Simulation summary

Formula	Symmetry	Case	Functional	Remark	Result
reaction Al(C2H5)2(Cp)* → Al(C2H5)2* + (Cp)* on Al-terminated D023-ZrAl3(110)	-	-	harmonic transition-state theory on RPBE//rev-vdW-DF2	a reactant or product has no intact minimum	log10 of the reaction probability per collision from the gas (300 °C) -9.3
a-InGaZnO (In:Ga:Zn = 3:1:1)	-	O atom (bonded to 3 In; 2.14 Å from the defect) at interstitial H (charge -1; as a hydroxyl; nearest metals Ga at 2.5 Å, In at 2.6 Å, In at 2.6 Å, Ga at 2.6 Å and In at 3.1 Å)	r2SCAN meta-GGA	not checked against measurements; a learned potential made the glass; metals trap two of the electrons, and in HSE06 such forms are almost never as stable as charge +1; without the cell's charged background, about 0.2 eV higher per unit of positive charge; with the core hole its sign may differ	initial-state O 1s binding-energy shift (relative to its element's mean in the defect-free film) -0.37 eV; initial-state O 1s binding-energy shift (relative to the same atom without the defect) 0.30 eV
In at the Σ13 symmetric tilt grain boundary of hcp Ru with boundary plane (31$\bar{4}$0) and tilt axis [0001]	-	site of lowest segregation energy, one solute atom per 0.83 nm²	r2SCAN meta-GGA	-	shortest In-Ru distance from the solute 2.72 Å; Bader charge of the In solute 0.62 e; Voronoi volume of the In solute 16.9 Å³
interstitial Rh in amorphous AlN	-	ground-state site in each structural model, averaged over models	HSE06 on r2SCAN geometries	not checked against measurements; a learned potential made the glass; charge or spin leaves the guest in some cells	transition level above valence band (+2/+1) 0.64 eV
α-Al2O3	R-3c	C on Al's site next to Y on Al's site, charge 0, spin 1/2, about C1 symmetry, nucleus: O with 1 C at 1.39 Å and 3 Al at 1.99 to 2.20 Å, 1.39 Å from the atom with the most spin	r2SCAN on HSE06 geometries	-	quadrupole coupling eQVzz/h of ¹⁷O -9.08 MHz; net spin on the atom (in its Voronoi cell) 0.065 electrons
5-atom silver nucleus on the clean RuO$_{2}$(110) surface	-	unreacted with the surface	RPBE	the same calculation in r2SCAN+rVV10 missed its lab check; the slab's magnetism may be an artefact	energy of the heaped or upright form less the flat-lying form -0.42 eV
osmium atom replacing platinum in a free-standing 1T-PtS$_{2}$ monolayer	-	-	r2SCAN+rVV10 with spin–orbit coupling	such values missed their lab check	transition level above valence band (+1/0) 0.15 eV; transition level below conduction band (+1/0) 1.86 eV; transition level relative to the vacuum level (+1/0) -6.45 eV; transition level above valence band (0/-1) 1.41 eV; transition level below conduction band (0/-1) 0.60 eV; transition level relative to the vacuum level (0/-1) -5.19 eV
a-InGaZnO (In:Ga:Zn = 1:4:1)	-	In atom (bonded to 6 O; 3.85 Å from the defect) at an O vacancy (charge 0; the missing O was bonded to 1 In, 2 Ga and 1 Zn; nearest metals Ga at 1.5 Å, Zn at 1.8 Å, In at 2.3 Å, Ga at 2.8 Å and Zn at 3.1 Å)	r2SCAN meta-GGA	such values missed their lab check, which had only other elements; a learned potential made the glass	quadrupole coupling C_Q of ¹¹⁵In -121 MHz; field-gradient asymmetry η 0.33
ZrO$_{2}$(001) (monoclinic, hydroxylated, 7.5 bridging OH/nm²)	-	band of the symmetric C-H stretch of CH3 bonded to Si (3 modes per cell) at the reacting site after the step O-H* + SiMe3(NMe2) → O-SiMe3* + HNMe2, computational cell 1.1 nm² in area	rev-vdW-DF2	not checked against measurements; the product may have lower forms	infrared intensity (per cell, field normal to the surface) 1.5 km/mol
hexagonal Ta$_{2}$AlC	P6$_{3}$/mmc	rhodium interstitial	optB86b-vdW on r2SCAN geometries	not checked against measurements	solution energy (against bulk Rh) 0.30 eV
tungsten diselenide	-	W knock-on, 2H phase, Se coordination 6, 150 atoms, 0 K, r2SCAN+rVV10 a and c, Miller-Bravais recoil direction [0.69 0.31 -1 -0.51], 31° from the nearest bond, impact parameter 1.3 Å relative to the Se atom 2.2 Å ahead, one trajectory, recoil energy 27.1 eV	HSE06 on r2SCAN geometries	not checked against measurements	potential energy over the perfect crystal's (at the trajectory's highest frame) 20.93 eV
bare In$_{0.5}$Ga$_{0.5}$As(110) surface	-	recoil ejection of As from the surface, kick 25° from the outward normal at a random open azimuth to the As atom, which has 2 As-In and 1 As-Ga bonds to the surface and is outermost, 1.46 nm² cell at 0 K, one trajectory after a recoil of 7.719 eV	r2SCAN molecular dynamics	-	force pulling the As back (at 13.31 fs) 2.49 eV/Å; force pulling the As back (at 26.93 fs) 3.22 eV/Å; force pulling the As back (at 46.17 fs) 2.22 eV/Å; force pulling the As back (at 65.87 fs) 1.15 eV/Å; force pulling the As back (at 91.4 fs) 0.97 eV/Å; force pulling the As back (at 119.95 fs) 0.80 eV/Å
the reaction Hf(N(CH3)2)2(NH3)(Cp)* → Hf(N(CH3)2)(NH3)(Cp)* + N(CH3)2* on Hf/N-terminated HfN(100)	-	-	optB88-vdW//rev-vdW-DF2	the same calculation in rev-vdW-DF2 missed its lab check; the barrier may be too low, as DFT didn't follow the whole path	activation barrier from the adsorbed reactant 0.84 eV
MnCl$_{2}$ surface with (10$\bar{1}$4) orientation	-	reaction Mn(N2H4)2* + 2 Cl* → Mn vacancy + MnCl2(N2H4)2(g) at a top Mn atom (originally bonded to 5 Cl), periodic surface cell, 1.58 nm² in area	HSE06-D3(BJ)//r2SCAN+rVV10	not checked against measurements	desorption energy of the etch product 3.26 eV
InGaZnO4	P2/m	Re on Ga's site, Ga and Zn ordered in rows, charge +1, spin 3/2, about C1 symmetry, nucleus: In with 6 O at 2.13 to 2.25 Å, 3.7 Å from the atom with the most spin	r2SCAN on HSE06 geometries	the isotropic part lacks core polarization	isotropic ¹¹⁵In hyperfine coupling a 40.2 MHz; axial ¹¹⁵In hyperfine coupling b (A∥ = a + 2b) 1.52 MHz
tetragonal Ru$_{2}$Al$_{3}$	I4/mmm	calcium diffusion via vacancies, replacing aluminum, with an aluminum-site vacancy as its partner	PBEsol on r2SCAN geometries	not checked against measurements; an upper bound; activation energies built on it missed their lab check	migration barrier (within the (001) plane) 1.57 eV; upper bound on the migration barrier (in all three dimensions) 3.83 eV; top of the highest hop in which the guest moves (above the lowest guest-vacancy pair) 0.30 eV
diamond cubic silicon	-	substitutional gallium dopant paired with a substitutional gallium dopant, spin magnetic moments of 0 and 1 μB in charge states 0 and -1, respectively	HSE06 hybrid DFT	such values missed their lab check	relaxation energy (charge 0, from the geometry of charge -1) 0.24 eV; Huang Rhys factor (charge 0, from the geometry of charge -1) 15; effective phonon energy (charge 0, along the 0/-1 configuration coordinate) 16 meV; relaxation energy (charge -1, from the geometry of charge 0) 0.34 eV; Huang Rhys factor (charge -1, from the geometry of charge 0) 15; effective phonon energy (charge -1, along the 0/-1 configuration coordinate) 23 meV
surface reaction Mo(PF$_{3}$)$_{5}$(ads) → Mo(PF$_{3}$)$_{4}$(ads) + PF$_{3}$(ads) on Mo/N-terminated β-Mo$_{2}$N(001)	-	-	optB88-vdW//rev-vdW-DF2	the same calculation in rev-vdW-DF2 missed its lab check; the path may rise further; a lower path, on which other bonds change too, may exist; only an estimate, as no saddle converged	activation barrier from the adsorbed reactant 0.60 eV
isolated Au adatom at the B-type step (triangular microfacet) on Pd(111)	-	-	GGA-PBEsol	the same calculation in r2SCAN+rVV10 missed its lab check on metal adatoms; the program warned about an electronic state	adsorption energy at the step's foot, from the free atom (negative if bound) -3.835 eV
MgF$_{2}$ surface with (110) orientation	-	ligand transfer F* + BCl3 → Cl* + BFCl2, which hands Cl to a top Mg atom (originally bonded to 5 F; already with 1 Cl in place of as many F), periodic surface cell, 1.58 nm² in area	RPBE//r2SCAN+rVV10	not checked against measurements	adsorption energy before reaction (negative if bound) 0.21 eV; reaction energy (from the separated reactants to the adsorbed products, before desorption) 0.80 eV
amorphous HfO$_{2}$ film on amorphous SiO$_{2}$	-	added O atom (bonded to 1 O at 1.45 Å and 1 Si at 1.67 Å with an angle of 106°; 2.2 Å into the amorphous SiO2 from the interface) at interstitial O (charge 0; 2.2 Å into the amorphous SiO2 from the interface) in a stack	HSE06 hybrid DFT	one small model of the interface	intrinsic-atomic-orbital (IAO) charge of O (ground state) -0.46 e
elementary step CH$_{3}$CH$_{2}$OH* → CH$_{3}$CHOH* + H* on (CH$_{3}$)$_{3}$CN-covered Mo(110) with 2.9 preadsorbed (CH$_{3}$)$_{3}$CN per nm²	-	slab area 1.75 × 10⁻¹⁴ cm² per cell	r2SCAN+rVV10//rev-vdW-DF2	not checked against measurements	reaction energy (each species adsorbed separately) -0.59 eV
V_Ga close to the coherent Al$_{0.5}$Ga$_{0.5}$N/GaN(0001) heterointerface, Al$_{0.5}$Ga$_{0.5}$N strained to GaN	-	d = 6.2 Å from interface 1 into GaN, (0001) Ga-face of GaN abutting Al$_{0.5}$Ga$_{0.5}$N, NN: 4 N	HSE06 hybrid DFT	one site in one model; a metastable level; the defect moves or rebonds away from this site; this method missed its lab check; includes rebonding	vertical level above valence band of GaN (charge +3 to +2) 2.17 eV; relaxation energy after the vertical transition (charge +3 to +2) 1.24 eV; vertical level above valence band of GaN (charge +2 to +3) -0.20 eV; relaxation energy after the vertical transition (charge +2 to +3) 1.13 eV; mass-weighted displacement ΔQ between the charge states (+3/+2) 13.5 amu^½ Å
cubic platinum dialuminide	Fm$\bar{3}$m	nitrogen interstitial, most stable site, N next to 4 Al, host Pt displaced off the lattice sites, N taken from NH$_{3}$ with release of H$_{2}$	r2SCAN meta-GGA	not checked against measurements; the lowest interstitial has a host atom off its site, which may take a high barrier to reach; in the undisturbed crystal it would dissolve less, bind to vacancies much more strongly and perhaps move faster	solution energy (without zero-point energy) 1.30 eV; solution energy (with zero-point energy) 0.87 eV
wurtzite aluminum nitride	-	sulfur substituting for nitrogen paired with calcium substituting for aluminum, charge +1, spin 1/2, about Cs symmetry, nucleus: N with 3 Al at 1.89 to 1.97 Å and 1 Ca at 2.18 Å, with the most spin	HSE06 hybrid DFT	-	principal ¹⁴N hyperfine value (smallest in size) -10.5 MHz; principal ¹⁴N hyperfine value (middle in size) -10.6 MHz; principal ¹⁴N hyperfine value (largest in size) 95.6 MHz; core-polarization part of the isotropic ¹⁴N hyperfine coupling -35.3 MHz
wurtzite AlN alloyed with Be and Zr at 16.7% and 16.7% of the cation sites, respectively	-	zero stress, single Al$_{32}$Be$_{8}$Zr$_{8}$N$_{48}$ SQS, homogeneous polarization switching via the nonpolar h-BN-like phase	DFT-LDA	the same calculation in r2SCAN+rVV10 missed its lab check; real films switch at far lower fields	intrinsic coercive field from the path's steepest slope (forward) 16.4 MV/cm; intrinsic coercive field from the path's steepest slope (backward) 15.7 MV/cm
zinc-blende GaP	F-43m	Ir on Ga's site, net spin 1 μB at charge +1 and 0 μB at charge 0	r2SCAN meta-GGA	the spin is unsure; such barriers missed their lab check, and real ones can be far lower	Marcus capture barrier (hole capture at charge 0) 0.10 eV
CH$_{3}$NC(CH$_{3}$)NCH$_{2}$ on the Al-terminated (10$\bar{1}$1) surface of Ni$_{2}$Al$_{3}$	-	-	optB88-vdW//rev-vdW-DF2	the same calculation in rev-vdW-DF2 missed its lab check	adsorption energy (negative if bound) -4.17 eV; formation energy (against CH4(g), NH3(g) and H2(g)) 1.86 eV
polar orthorhombic (Pca21) HfO2 with Na on 6.25% of the cation sites and compensating vacancies on 4.69% of the O sites	-	stress-free, one quasi-random Hf30Na2O61 cell, single domain, axis 1 the long one and 3 along the polarization as counted from fluorite	r2SCAN+rVV10	functionals disagree widely	clamped-ion piezoelectric constant e33 0.45 C/m²; internal-strain part of the piezoelectric constant e33 -0.40 C/m²
α-Ga2O3 (R-3c) with W on 3.12% of the Ga sites (1.3×10²¹ cm⁻³)	-	periodic array of neutral dopants, at the undoped r2SCAN lattice, site symmetry 3, no spin-orbit coupling	TASK on r2SCAN geometries	not checked against measurements	band velocity relative to the undoped band's (corrected for the array's band folding, conduction band, at the level that one electron per dopant would reach) 0.99; spectral weight kept by the unfolded band (conduction band, at the level that one electron per dopant would reach) 97 %; share of the band on W (conduction band, at the level that one electron per dopant would reach) 0.7 %; share of the band on the replaced atom before doping (conduction band, at the level that one electron per dopant would reach) 1.7 %
CH$_{2}$* → CH* + H* (MnP-type RhSi(011), b < a < c, Si-terminated, precovered with 12.6 Si nm⁻²)	-	slab area 1.58 × 10⁻¹⁴ cm² per cell	RPBE//rev-vdW-DF2	not checked against measurements; the search may have missed a lower arrangement of the layer	reaction energy (each species adsorbed separately) -0.32 eV
a shorted capacitor of polar (Pca21) ZrO2 (001) between Ti-ended TiN(111) electrodes	-	8 cation planes thick, rock-salt TiN strained to fit the film, abrupt single-domain model, polarization counted from cubic fluorite, with 1/2 N added for each outermost cation at its top interface	RPBE on r2SCAN+rVV10 geometries	not checked against measurements; a band edge is near the Fermi level in r2SCAN+rVV10, so carriers may spill into the film; electrons in the film probably pin an interface's barrier; such voltages were far off in lab checks, mostly with the wrong sign	built-in voltage (top electron barrier minus bottom, at zero displacement field) 0.14 V